Simulation summary

formula, space group, functional, result
Li₅AgCl₆, C2/m, r2SCAN meta-GGA, "effective mass of holes at an angle of 3° to [101] 0.92 m_0; b-axis hole mass mh,b 1.8 m_0; effective mass of holes at an angle of 3° to [101̄] 13 m_0"
Ba2MgSb2, Cmc21, r²SCAN+rVV10, "a-axis hole effective mass 0.34 m_0; b-axis hole mass mh,b 0.85 m_0; hole effective mass along [001] 1.1 m_0"
NiCoSnF₆, P312, r²SCAN+U, hole effective mass in the ab plane 1.8 m_0; hole effective mass along [001] 1.3 m_0
Na₂Tm₂US₆, C2/m, r2SCAN meta-GGA, "b-axis hole mass mh,b 28 m_0; hole effective mass at 2° from the a axis 47 m_0"
C₈H₇KS₂, P2₁/c, r²SCAN+rVV10, "hole effective mass along [001] 16 m_0; b-axis hole mass mh,b 18 m_0"
C2H12F6N2O6P2U2, P-1, r²SCAN+rVV10, "b-axis hole mass mh,b 9.8 m_0; mh at 18° to the (100) plane normal 44 m_0"
AgPdZr₂F₁₁, C2/m, r2SCAN meta-GGA, "b-axis hole mass mh,b 2.5 m_0"
NaHS4, P-1, r²SCAN+rVV10, effective mass of holes at 13° to the ac-plane normal 0.83 m_0; effective mass of holes at an angle of 14° to [101] 2.7 m_0; effective mass of holes at an angle of 17° to [101̄] 5.4 m_0
PdN₂F₃, C2/m, r²SCAN+rVV10, "b-axis hole mass mh,b 0.27 m_0"
LiMn(PO₄)₂, P1̄, r²SCAN+U, effective mass of holes at 11° to the ac-plane normal 2.2 m_0; hole effective mass at 13° from the a axis 6.7 m_0; effective mass of holes at 3° to the c-axis 33 m_0
RbLiLa₂Se₄, Cmcm, r²SCAN+rVV10, "hole effective mass along [001] 0.69 m_0; a-axis hole effective mass 2.5 m_0; b-axis hole mass mh,b 4.2 m_0"
C₁₀H₂₄Br₃HgN, P1̄, r²SCAN+rVV10, effective mass of holes at an angle of 11° to [101] 0.74 m_0; effective mass of holes at an angle of 12° to [101̄] 4.0 m_0
C₄H₁₀N₈O₆, P1̄, r²SCAN+rVV10, hole effective mass at 10° from the a axis 7.5 m_0; effective mass of holes at 19° to the ac-plane normal 7.9 m_0; effective mass of holes at 20° to the c-axis 14 m_0
Na3AgCl4, I4/mmm, r2SCAN meta-GGA, hole effective mass in the ab plane 0.53 m_0
Y₂CSe, P6₃/mmc, r2SCAN meta-GGA, hole effective mass in the ab plane 0.44 m_0; hole effective mass along [001] 0.40 m_0
PbBiO₂Br, Cmcm, r2SCAN meta-GGA, "hole effective mass along [001] 0.91 m_0; a-axis hole effective mass 1.4 m_0; b-axis hole mass mh,b 3.4 m_0"
C₂₂H₃₄O₄, P1̄, r²SCAN+rVV10, effective mass of holes at 15° to the ac-plane normal 3.1 m_0; effective mass of holes at an angle of 28° to [111̄] 9.2 m_0; effective mass of holes at 18° to the c-axis 28 m_0
Ca₂TiTaO₆, P2₁/m, r²SCAN+U, effective mass of holes at an angle of 6° to [101̄] 1.8 m_0; effective mass of holes at an angle of 4° to [101] 3.3 m_0
MgThUO₆, P3̄1c, r2SCAN meta-GGA, hole effective mass in the ab plane 2.5 m_0; hole effective mass along [001] 0.99 m_0
SrGa₂(SeO₃)₄, P1̄, r2SCAN meta-GGA, effective mass of holes at an angle of 3° to [11̄0] 5.3 m_0; effective mass of holes at an angle of 13° to [111] 16 m_0; effective mass of holes at an angle of 24° to [111̄] 46 m_0
BaLaO₂Cl, P4mm, r²SCAN+rVV10, hole effective mass in the ab plane 3.2 m_0
InVCl₄, C2/c, r²SCAN+U+rVV10, "a-axis hole effective mass 0.39 m_0; out-of-plane hole effective mass (⊥ ab) 5.3 m_0; b-axis hole mass mh,b 5.7 m_0"
Rb₂LiAsS₄, Fddd, r²SCAN+rVV10, "a-axis hole effective mass 1.3 m_0; b-axis hole mass mh,b 1.8 m_0; hole effective mass along [001] 3.2 m_0"
Mg₂Al₂Se₄S, P3̄m1, r²SCAN+rVV10, hole effective mass in the ab plane 1.1 m_0
CaZrO₃, Pnma, r2SCAN meta-GGA, "a-axis hole effective mass 1.2 m_0; b-axis hole mass mh,b 2.6 m_0; hole effective mass along [001] 3.0 m_0"
Li₂O₂, Pnma, r2SCAN meta-GGA, "b-axis hole mass mh,b 1.4 m_0; a-axis hole effective mass 3.1 m_0; hole effective mass along [001] 3.6 m_0"
C₁₆H₉N₃O₂S₂, P2₁, r²SCAN+rVV10, "b-axis hole mass mh,b 3.0 m_0; hole effective mass at 11° from the a axis 3.2 m_0; effective mass of holes at 11° to the ab-plane normal 5.7 m_0"
LiAcNbN₃, C2/c, r2SCAN meta-GGA, "effective mass of holes at an angle of 7° to [101̄] 0.71 m_0; effective mass of holes at an angle of 6° to [101] 1.4 m_0; b-axis hole mass mh,b 1.8 m_0"
CsLiPbBr₄, P2₁/m, r²SCAN+rVV10, "b-axis hole mass mh,b 1.3 m_0; mh at 5° to the (100) plane normal 2.4 m_0; effective mass of holes at 5° to the c-axis 7.2 m_0"
RbTlNpSe3, P21/m, r²SCAN+rVV10, "hole effective mass along [001] 1.5 m_0; b-axis hole mass mh,b 1.8 m_0; mh* (⊥ bc plane) 15 m_0"
Ba4Nb2WO12, R3m, r2SCAN meta-GGA, hole effective mass in the ab plane 4.1 m_0; hole effective mass along [001] 12 m_0
Tl₂RaO₂, R3̄m, r²SCAN+rVV10, hole effective mass in the ab plane 0.80 m_0; hole effective mass along [001] 0.50 m_0